Computed values

Q: What does r2SCAN ΔSCF give for a Ti atom (bonded to 5 N at 1.97 to 2.14 Å; 2.3 Å from the defect's centre; in the electrode's outer plane) at an O vacancy (2.1 Å into the amorphous HfO2 from the electrode's outer plane) in a stack of amorphous HfO2 between TiN(001) electrodes with 5.2 more O per nm² (remark: atoms' shifts narrowly missed their lab check; one small model of the interface; the stack has a lower, rebuilt form; includes a wider rearrangement of the stack; atoms move off their sites)?
A: The Ti 2p binding energy shift with respect to the same atom without the defect is -0.67 eV.